DFT results

amorphous InGaZnO4, O atom (bonded to 1 In and 2 Ga; 2.38 Å from the defect) at an O vacancy (charge 0; the missing O was bonded to 2 Ga and 1 Zn; nearest metals Ga at 1.1 Å, Zn at 2.1 Å, Ga at 2.8 Å, Ga at 3.0 Å and Ga at 3.2 Å) by r²SCAN (remark: not checked against measurements; a learned potential made the glass; with the core hole its sign may differ) → initial-state O 1s core-level shift (CLS) from the mean O binding energy in the defect-free film 0.56 eV, O 1s BE shift (initial state only, same atom, defective minus pristine) 0.60 eV